DFT results

LaBiO2IBr (Imm2, No. 44) by evGW0@r2SCAN → median energy of optical excitations 7.612 eV
Zr2AuC (Cmcm, No. 63), (001) facet, 7.0 Å film by DFT-HSE06 (remark: doubtful: it includes the strain energy of another functional's geometry) → surface energy σ 1.7 J m⁻²
FePd2O6 (P-31m, No. 162), nanosheet, 2 layers by PBEsol+SOC → maximum local spin moment 1.785 μ_B, largest orbital moment magnitude on any atom 0.122 μ_B
Sr2CaBN3 (P4/mmm, No. 123), (110) facet, 5.2 Å film by DFT-PBEsol → ionization energy 2.8 eV
SrPdAuAs2 (P4/nmm) by DFT-PBEsol → elastic tensor component C33 144.5 GPa, elastic tensor component C44 29.85 GPa, ν (Hill average) 0.363, speed of sound (longitudinal, polycrystalline) 3.869 km s⁻¹, polycrystalline transverse sound velocity 1.796 km s⁻¹, Debye temperature from elastic constants 220.5 K
ZrV2Te6 (C2/m, No. 12) by optB88-vdW → net spin moment 0.3 Bohr magnetons per atom
Fe6Co5Pd (P-3m1, No. 164) by DFT-PBEsol → a 4.007 angstrom, c-axis lattice parameter 9.875 angstrom
HfZr5C2P2 (Amm2, No. 38) by PET-OMAD-S (machine-learned potential) → polycrystalline transverse sound velocity 3.648 km s⁻¹, Debye temperature from elastic constants 477.1 K
Mg3Au2In (P4/mmm, No. 123), (101) facet, 12.5 Å film by DFT-HSE06 → DOS near EF (about ±0.2 eV) 0.289 states/eV per atom
HfNiGe2 (Pmn21), (100) surface, 3.9 Å film by DFT-PBEsol → surface energy σ 1.4 J m⁻²
TiIrO4, (110)-oriented slab, about 9 Å thick ({100} on the underlying tetragonal axes) by DFT-PBEsol → theoretical band-gap energy 0.0 eV
HfZrNbS6 (P312), sheet, 4 layers by r2SCAN+D3(BJ) → ⟨dNN⟩ 2.500 angstrom, distance between the outermost atomic planes 20.54 angstrom, mean layer spacing 5.862 angstrom
InGa2N2As (Imm2), (010) surface, 3.6 Å film by DFT-r2SCAN → ⟨dNN⟩ 2.007 angstrom, vertical distance between the film's topmost and bottommost nuclei 6.231 angstrom, minimum nearest-neighbour distance 1.860 angstrom
HfPt3Pd4 (Immm, No. 71), (010) facet, 6.0 Å film by rev-vdW-DF2 → workfunction 5.2 eV
Mg3YCu8 (Cm), neutral Cu vacancy (site 4 of 4), 36-atom cell by DFT-r2SCAN → DOS near EF (about ±0.4 eV) 0.441 states/eV per atom
ScZrN (P3m1, No. 156), O substituting for N, 1 in 9 by HISS → DOS near EF (about ±0.4 eV) 0.493 states/eV per atom
Y2ZrP3 (I4/mmm, No. 139), (100) facet, 3.9 Å film by DFT-r2SCAN → DOS near EF (about ±0.2 eV) 0.289 states/eV per atom
Zr3TiWSi3 (P-6c2, No. 188), neutral native Zr interstitial, 32-atom cell by DFT-r2SCAN (remark: doubtful: a reported test of magnetic order or of stability may not show what is said of it) → maximum displacement of a host atom from its unrelaxed position 2.844 angstrom
Nb3Ti3Ge2Si (P-62m, No. 189) by DFT-PBEsol → cell volume per atom 16 Å³/atom
Mg4La3Sc (P4/mmm), neutral Mg vacancy (9-fold site), 32-atom cell by DFT-r2SCAN → mean radial displacement of the defect's first coordination shell (positive outward) -0.110 angstrom, maximum displacement of a host atom from its unrelaxed position 0.251 angstrom
LaRh6Se8 (R-3, No. 148), B substituting for Se (3-fold site), 1 in 16 by r2SCAN+SOC → DOS near EF (about ±0.4 eV) 0.443 states/eV per atom
ZrNbGa (P4/nmm, No. 129), (100) facet, 9.6 Å film by DFT-PBEsol → DOS near EF (about ±0.2 eV) 0.944 states/eV per atom
V3PtN (Pm-3m) by HISS → DOS near EF (about ±0.4 eV) 0.625 states/eV per atom
SrAl2Ge2O8 (P-3, No. 147), (11-20) facet, 8.0 Å film by r2SCAN+D3(BJ)-ATM → surface energy σ 1.5 J m⁻²